Compound  Symmetry  Method  Remark  Magnetic moment [μ_B/atom]
tetragonal CaLaW₄Si₄C₂  No. 123  r2SCAN meta-GGA  -  0.0
tetragonal terbium nickel antimonide (TbNi₂Sb₂)  No. 139  r2SCAN meta-GGA  4f moments left out  0.0
monoclinic Li₈Sb₂O₉  No. 12  r2SCAN meta-GGA  -  0.0
trigonal Mo₃PoTe₅  No. 157  r2SCAN+D4  -  0.0
monoclinic P₈Cl  No. 12  r2SCAN+rVV10  -  0.0
trigonal PdBrCl  No. 156  r2SCAN+rVV10  -  0.0
monoclinic cobalt scandium fluoride (Co₃Sc₂F₁₅)  No. 12  DFT (PBEsol)  -  0.1
SrGaSiH  P3m1  r2SCANh  -  0.0